Li4TeO5 (P-1), (-111) surface, ending in Li over Li and O, from the bulk band edges; HSE06 hybrid DFT; electron affinity 2.2 eV
Ba2SrPt (Pnna), (010) surface, ending in half a plane of Sr over Ba; r2SCAN meta-GGA; surface energy 0.4 J/m²
beta-Si3N4 (P63/m, No. 176), (Al_Si + C_Si) complex; PBE0 (remark: the host may rearrange around Al_Si–C_Si(+1)); binding energy (positive if they attract) (Al_Si(0) + C_Si(+1) → Al_Si–C_Si(+1)) 0.62 eV
Li2MgBr4 (Cmmm, No. 65), Al_Mg center; HSE06 hybrid DFT; transition level above valence band (+1/-1) 4.17 eV; transition level below conduction band (+1/-1) 1.63 eV
ordered GeTe0.75S0.25(10-1) (P2/c, No. 13), Ge4Te3S termination above Ge4Te3S; r2SCAN+rVV10; tensile surface stress averaged over directions -0.3 N/m
Ba2MgB6O12 (R-3), Cr on Mg's site, in the growth that favours it most; r2SCAN with HSE06 band edges (remark: further charges may be stable); formation energy with Fermi level in mid gap -0.13 eV
ordered Cd0.875Zn0.125Te(110) (F-43m, No. 216), Te termination above Cd4Te2 and, on the other side, Cd3ZnTe4 termination above Te; r2SCAN+rVV10; mean surface energy 0.37 J/m²; mean tensile surface stress averaged over directions 0.3 N/m
GaN, diffusion of interstitial Fe, +2 charge state, unpaired electrons: 4; RPA+ on r2SCAN's orbitals (remark: this method missed its lab check); migration barrier (within the (0 0 1) plane) 1.07 eV
Ag2MgGeS4 (I-4, No. 82), Li_Mg center, in the growth that favours it most; r2SCAN with HSE06 band edges (remark: further charges may be stable); formation energy with Fermi level in mid gap -0.01 eV
GaP0.889Sb0.111 (F-43m, No. 216), random alloy; HSE06 hybrid DFT; gaps to the conduction edge at other points (L) 2.19 eV
ordered Hf0.5Zr0.5O2 (Pc, No. 7), Sr_Hf center, an ordered alloy; HSE06 hybrid DFT (remark: the host may rearrange around Sr_Hf(+2); shallow levels aren't counted); highest stable charge 2 e
Si5O(PO4)6 (R-3, No. 148), As_Si center, site 6c at 0 0 0.18; HSE06 hybrid DFT; transition level above valence band (+1/-1) 3.86 eV; transition level below conduction band (+1/-1) 3.99 eV
chalcopyrite AgInS2 (I-42d), In on S's site, in the growth that favours it most; r2SCAN with HSE06 band edges (remark: further charges may be stable); formation energy with Fermi level at valence band top (charge +3) 1.31 eV; formation energy with Fermi level at valence band top (charge +2) 1.55 eV; formation energy with Fermi level at valence band top (charge +1) 1.86 eV; formation energy with Fermi level at valence band top (charge 0) 2.98 eV; formation energy with Fermi level at valence band top (charge -1) 4.58 eV
Li2(OH)I (Pnma, No. 62), V_H center, in the growth that favours it most; r2SCAN with HSE06 band edges; formation energy with Fermi level in mid gap 1.70 eV
cinnabar HgTe, Te_i center; r2SCAN+rVV10 with HSE06 band edges; transition level above valence band (+2/0) 0.31 eV; transition level below conduction band (+2/0) 0.65 eV
Cu2BeSiS4(102) (I-42m, No. 121), Cu2BeSiS4 termination above Cu2BeSiS4; r2SCAN meta-GGA; outer atoms move out from slab middle (Be) -0.44 Å; outer atoms move out from slab middle (Si) -0.71 Å; outer atoms move out from slab middle (Cu) -0.43 Å